MACE-MPA-0 (machine-learned potential) run on Ba2BiPO2Te3 [Cm] (remark: without LO-TO splitting) finished: highest-frequency Γ mode without LO–TO splitting = 854 1/cm
rVV10 run on C10H10Cl4N2Pt [C2/m] (remark: without LO-TO splitting) finished: highest-frequency Γ mode without LO–TO splitting = 3151 1/cm
HSE06+D3(BJ) run on AsAt3 [R-3] (remark: without LO-TO splitting) finished: highest-frequency Γ mode without LO–TO splitting = 191 1/cm
MACE-MPA-0 (machine-learned potential) run on TiMoVO6 [P-31c] (remark: without LO-TO splitting) finished: highest-frequency Γ mode without LO–TO splitting = 623 1/cm
PBEsol run on MgBeZn2Se4 [I-42m] (remark: without LO-TO splitting) finished: highest-frequency Γ mode without LO–TO splitting = 480 1/cm
PBEsol run on BaMgPH [P4/nmm] (remark: without LO-TO splitting) finished: highest-frequency Γ mode without LO–TO splitting = 837 1/cm
PET-OMat-S (machine-learned potential) run on LaCa6 [R-3] (remark: without LO-TO splitting) finished: highest-frequency Γ mode without LO–TO splitting = 143 1/cm
PBEsol run on hexagonal SrNiO3 [P63/mmc] (remark: without LO-TO splitting) finished: highest-frequency Γ mode without LO–TO splitting = 669 1/cm
PET-OMAD-S (machine-learned potential) run on ZnAl2B6 [P6/mmm] (remark: without LO-TO splitting) finished: highest-frequency Γ mode without LO–TO splitting = 918 1/cm
PET-MAD-S 1.6 (machine-learned potential) run on InGa3BSb5 [R3m] (remark: without LO-TO splitting) finished: highest-frequency Γ mode without LO–TO splitting = 535 1/cm
r2SCAN run on La2PtCuAl4 [Amm2] (remark: without LO-TO splitting) finished: highest-frequency Γ mode without LO–TO splitting = 361 1/cm
PET-OMAD-S (machine-learned potential) run on Pb3GeS3Se [R3m] (remark: without LO-TO splitting) finished: highest-frequency Γ mode without LO–TO splitting = 226 1/cm